Computed values

Al2Pd (space group #225)
functional: PET-OMAD-S (machine-learned potential)
formation energy: -0.60 eV/atom

Ta4C3 (space group R3m), neutral C vacancy (site 3 of 3), 28-atom cell, C-rich
functional: PET-MAD-S 1.6 (machine-learned potential)
formation energy: 0.69 eV

Cd4ZnMg3S8 (space group #6)
functional: DFT (LDA)
mean electron effective mass: 0.17 m_e

D022 VNi3 (space group I4/mmm), (100) surface, 5.3 Å film
functional: DFT (r2SCAN)
work function: 4.70 eV

(010) Ga2AlLi3S3Se3 surface (space group #8), 5.5 Å film
functional: DFT (r2SCAN)
electron affinity: 3.25 eV

(001) Co2MoB4 surface (space group #71), 12.3 Å film
functional: DFT (r2SCAN)
mean distance to the nearest neighbour: 1.924 Å
distance between the film's outermost nuclei: 10.59 Å
shortest distance between two atoms: 1.782 Å

(110) zinc-blende niobium mononitride surface, 11.8 Å film
functional: DFT (r2SCAN)
calculated band gap: 0.00 eV
measured: bulk NbN (δ, cubic, Fm-3m): band gap 0 eV (a metal, no gap)

(100) sodium lanthanum titanate surface (space group #121), 10.9 Å film
functional: DFT-PBE
ionization energy: 6.28 eV

(11-20) zinc silicon nitride surface (space group #160), 7.6 Å film
functional: DFT-PBE
surface energy: 0.99 J/m2

(100) PdCo surface (space group #59), 5.3 Å film
functional: DFT (r2SCAN)
net magnetic moment: 1.22 μB/atom

(111) fcc barium metal surface, 3.6 Å film
functional: DFT-PBEsol
surface energy: 0.41 J/m2

HgCd2S2Se (space group P3m1), (11-20) surface, 6.3 Å film
functional: HSEsol
calculated band gap: 2.23 eV

Cd2TeSe (space group P4/mmm)
functional: DFT-PBEsol
remark: doubtful
density of states within about 0.4 eV of the Fermi level: 0.279 states/eV per atom

WTaO3 (space group #8)
functional: DFT-PBEsol
density of states within about 0.4 eV of the Fermi level: 0.313 states/eV per atom

ZrSrO2 (space group #160)
functional: r²SCAN+rVV10
mean electron effective mass: 1.01 m_e

TiGeSi, (001) surface slab, about 9 Å thick (on the ordered crystal's own axes), with Pd for the outermost Ge
functional: BLYP
work function: 3.92 eV

Ge3Si3N8 (space group #6), neutral N vacancy defect (VN) (site 4 of 8), 28-atom cell
functional: RPBE
calculated widest gap near the Fermi level: 0.988 eV
calculated gap between filled and empty levels: 0.000 eV

(001) scheelite-type zirconium orthosilicate surface, 5.2 Å film
functional: HSE06@PBE
calculated smallest direct gap: 6.266 eV

TaNb2N3 (space group P-6m2), Mo substituting for Ta, 1 in 4
functional: PET-OMat-S (machine-learned potential)
substitution energy: 1.29 eV

ZnMgSi2N4 (space group #4), neutral N vacancy defect (VN) (site 4 of 4), 32-atom cell, from the pure elements
functional: DFT-PBE
remark: doubtful: it includes the strain energy of another functional's geometry
formation energy: 5.33 eV

(0001) ilmenite-type cobalt metatitanate surface, 4.7 Å film
functional: SevenNet-0 (machine-learned potential)
surface energy: 0.60 J/m2

antimony(III) selenide (space group #62), 2D sheet, 2 layers
functional: PBEsol+D3
remark: doubtful
mean electron effective mass: 0.19 m_e

BiSbSe2I2 (space group #31), P-for-Se substitution (PSe) (next to 1 Bi and 2 Sb), 1 in 8
functional: PET-OMat-S+D3(BJ) (machine-learned potential)
substitution energy: 1.31 eV

Sr2HfRuO6 (space group I4/m), (100) surface, 8.5 Å film
functional: DFT-PBE
surface energy: 1.15 J/m2